First-principles data

- YAlO3 (space group Pnma), Sn substituting for Y, 1 in 8: SevenNet-0 (machine-learned potential) substitution energy 6.3 eV
- Ti2Mo6CN3 (space group C2), P substituting for N (next to 6 Mo), 1 in 9: r2SCAN lattice constant a 6.092 Å, lattice constant b 8.010 Å, lattice constant c 6.067 Å, mean distance from the doped site to its 6 nearest neighbours 2.300 Å, change in volume per atom 2.842 %
- AsP3 (space group Cm), Sb_{As}, substituted fraction x = 1/12: rVV10 density of states within about 0.4 eV of the Fermi level 0.173 states/eV per atom
- GaZnAu4Sc2(10-10) slab (space group R-3m), 6.6 Å thick film: r2SCAN surface energy 1.1 J/m²
- Nb2Ti2C3N (space group R-3m), Hf_{Ti}, substituted fraction x = 1/8: r2SCAN lattice constant a 3.115 Å, lattice constant c 30.59 Å, mean distance from the doped site to its 6 nearest neighbours 2.220 Å, change in volume per atom 1.421 %
- ZnSr2Te2F2 (space group P-4m2), Co_{Zn}, substituted fraction x = 1/4: PBEsol substitution energy 1.6 eV
- AlGaNbTi (space group Pmmm), Pb_{Ga}, substituted fraction x = 1/8: HSE06 density of states within about 0.4 eV of the Fermi level 0.414 states/eV per atom
- Pt9NbZr2 (space group P4/mmm), neutral Nb_{Pt} (site 2 of 4), 24-atom host supercell: LDA density of states within about 0.4 eV of the Fermi level 0.601 states/eV per atom
- PdV4Ta (space group Cmmm): optPBE-vdW volume 15 Å³ per atom
- NbY4N5(110) slab (space group I4), 15.8 Å thick film: LDA (remark: doubtful: it includes the strain energy of another functional's geometry) surface energy 2.2 J/m²
- Al5Co3Ru2(101) slab (space group P4/mmm), 11.3 Å thick film: HSEsol work function 4.0 eV
- Zr2Ge (space group P4/nmm): r2SCAN formation energy -0.7 eV per atom
- Nb2TiZrN4(11-20) slab (space group P3m1), 6.0 Å thick film: r2SCAN work function 3.7 eV
- Ta4MoVC6 (space group C2/m), (110) surface, 8.8 Å film: r2SCAN mean distance to the nearest neighbour 2.036 Å, distance between the film's outermost nuclei 7.973 Å, shortest distance between two atoms 1.905 Å
- MoRuAl (space group I4mm): PBEsol elastic Debye temperature 516.0 K
- Ga2PdRu(110) slab (space group Fm-3m), 8.5 Å thick film: r²SCAN+SOC work function 4.8 eV
- Ni3Sc2Y(110) slab (space group P4/mmm), 4.5 Å thick film: r2SCAN surface energy 1.2 J/m²
- Ga3In2As3Sb2 (space group Cm), neutral In_{Ga} (next to 3 As and 1 Sb), 30-atom host supercell: r2SCAN mean outward shift of the defect site's first shell of neighbours 0.135 Å, largest shift of a host atom 0.142 Å
- AlSc3Y2N6 (space group C2): r2SCAN lattice constant a 5.632 Å, lattice constant b 9.746 Å, lattice constant c 5.605 Å
- In3PtSc4 (space group P4/mmm): MACE-MPA-0 (machine-learned potential) lowest optical phonon at the zone centre (negative if imaginary) 48.94 cm⁻¹
- Rh5ZrSc4(110) slab (space group P4/mmm), 9.1 Å thick film: HSE06 (remark: doubtful: it includes the strain energy of another functional's geometry) surface energy 1.7 J/m²
- 1T-tantalum disulfide (space group P-3m1), Y_{Ta}, substituted fraction x = 1/9: optB86b-vdW (remark: doubtful: it includes the strain energy of another functional's geometry) substitution energy -1.3 eV
- Bi2Sb2S3Te3 (space group P2/m), nanosheet, 3L: r²SCAN+D3(BJ) cleavage energy 0.3 J/m²
- SrS3 (space group Aea2), (100) surface, 16.9 Å film: LDA ionization potential 4.6 eV